Computed values

## CaLa7Zn2 (No. 38)
DFT-PBEsol results
mean density of states in a window of roughly ±0.4 eV centred on EF: 1.357 states/eV per atom
frequency of the highest optical mode at Γ in the computed cell: 151.6 1/cm
mixing energy relative to Ca4Zn and La4Zn in the I4/mmm structure: 30.61 meV per atom

## LaPd2GeSi (No. 107)
SevenNet-l3i5 (machine-learned potential) results
remark: without LO-TO splitting
highest phonon wavenumber at q = 0 (without LO–TO splitting): 306 1/cm